NMe3 adsorbed on TiN(111), with a full layer of O in the places of the next N, and H on one O in three, molecularly adsorbed at 1.08 per nm²; r²SCAN+rVV10 (remark: not checked against measurements; an idealized termination); adsorption energy (negative if bound): -1.14 eV
extra indium atom in amorphous SiO2 with an OH content of one group per six Si atoms, average of the lowest-energy sites of the cells; PBEsol on r²SCAN geometries (remark: not checked against measurements; the glass is a bond-switching model); transition level above valence band (+3/+1): 0.02 eV; transition level above valence band (+1/0): 4.90 eV
m-HfO2, Sn_Hf-V_O associate, 3-fold Hf-coordinated O site, mean distance 2.08 Å, total magnetic moment 0 μB for q = +2 and 1 μB for q = +1, metastable configuration for q = +2; HISS (remark: one charge is never the lowest (negative U); such barriers missed their lab check, and real ones can be far lower); Marcus capture barrier (electron capture at charge +2): 0.20 eV
the reaction AlH(N(CH3)2)* → AlH* + N(CH3)2* on Al-terminated Al3Ta(110); r²SCAN+rVV10//rev-vdW-DF2 (remark: this method puts whole depositions too far uphill); reaction energy (each species adsorbed separately): 0.68 eV
Ta5P3 (space group No. 62); RPBE//rev-vdW-DF2 (remark: not checked against measurements); harmonic enthalpy of formation at 298 K (from solid Ta and black phosphorus): -0.752 eV/atom
amorphous InGaZnO_x (In/Ga/Zn molar ratio 5/1/3), 40 In atoms, defect-free, melt-quenched sample 2; DFT-r2SCAN (remark: not checked against measurements; a learned potential made the glass); standard deviation over atoms of the initial-state In 1s shift: 0.24 eV; lowest initial-state In 1s binding-energy shift (relative to their mean): -0.42 eV; highest initial-state In 1s binding-energy shift (relative to their mean): 0.54 eV
amorphous SiO2 surface with an OH density of 4.1 nm⁻², tricarbonyl(1,3-cyclohexadiene)ruthenium adsorbed on a full inhibitor layer of (dimethylamino)trimethylsilane (bound by SiMe3(NMe2) + H* → SiC3H9* + C2H7N; 2.8 per nm²), surface cell area 1.45 nm², p = 10 Pa; transition-state theory on r²SCAN+rVV10 (remark: not checked against measurements; one patch of a glass that a learned potential made; the slab has a lower form; with estimated vibrations); log10 of the equilibrium fractional coverage by the intact molecule, ignoring reactions (250 °C): -9.7
4H-SiC (space group No. 186), point defect Mn_Si, Si(h) site, total magnetization 4 μ_B (q = -1) and 5 μ_B (q = -2); r²SCAN + one-dimensional multiphonon theory with HSE06 coupling (remark: from an extrapolated curve; other routes probably dominate; such values missed their lab check badly, and real capture can be far faster); direct multiphonon capture cross-section at 300 K (hole capture at charge -2): 2.3e-23 cm²